First-principles data

[MACE-MPA-0 (machine-learned potential)] BaCaNi2Ru2Ge4 in C222: formation enthalpy = -0.5 eV atom⁻¹